Simulation summary

compound & space group & functional & result \\
\hline
C24H28O11S2 & C2 & r²SCAN+rVV10 & elastic stiffness C46 -0.5 GPa \\
Rh4Fe3 & I4/mmm & DFT-r2SCAN & elastic stiffness C11 291 GPa; elastic stiffness C12 153 GPa; elastic stiffness C13 186 GPa; elastic stiffness C33 281 GPa; elastic stiffness C44 127 GPa; elastic stiffness C66 120 GPa \\
GaCsH4 & Pnma & DFT-r2SCAN & elastic stiffness C11 15.5 GPa; elastic stiffness C12 7.1 GPa; elastic stiffness C13 6.3 GPa; elastic stiffness C22 14.7 GPa; elastic stiffness C23 5.0 GPa; elastic stiffness C33 18.1 GPa \\
Ni4LaB & P6/mmm & DFT-r2SCAN & elastic stiffness C11 251 GPa; elastic stiffness C12 106 GPa; elastic stiffness C13 101 GPa; elastic stiffness C33 276 GPa; elastic stiffness C44 63.7 GPa \\